Task: estimate the PBEsol result for CrRh2Te4 (C2/m).
Answer: a 12.78 Å, b 4.015 Å, length of lattice vector c 6.970 Å, density ρ 8.402 g/cm^3, nearest-neighbor distance averaged over all atoms 2.656 Å and lattice parameter β (conventional cell) 121.9 deg

Task: estimate the BLYP result for the (110) surface of TiMnRhGe (F-43m) (12.6 Å film).
Answer: largest local spin magnetic moment μ_spin 2.906 μ_B

Task: estimate the N12 result for phi-Mn3Al10 (remark: doubtful: it includes the strain energy of another functional's geometry).
Answer: ΔEf -0.3 eV per atom

Q: What does PBEsol give for a Pb dopant on an In site (PbIn) in HfPd2In (P4/mmm) (1 in every 8, with +1.6% equibiaxial strain parallel to (001) in the ordered crystal's frame)?
A: The ΔE_sub is 0.4 eV.